We ran optB86b-vdW on hexagonal ScIn3C3 [P6_3/mmc] and found that its calculated direct band gap is 0.434 eV.